Computed values

Q: What does rVV10 give for an isolated sheet of ordered GaSe0.5S0.5 in No. 10 (number of layers: 2)?
A: The hole mass (harmonic mean over directions) is 2.177 m_e.